DFT results

Within r2SCAN+rVV10, the reaction Ti-O + HCl → Ti-Cl + H-O of one molecule with one Ti-O bond in a-SrTiO3 (at one 1.8 Å bond chosen for a low-energy saddle point, where the Ti under attack has 5 O neighbours and the leaving O has 2 Ti and 1 Sr, its other bonds lying at 95° and 143° to this one) (remark: a learned potential made the glass; the molecule falls apart with no barrier; the attacked bond doesn't fully break) is found to have a theoretical Γ-point band gap of the product supercell of 3.52 eV.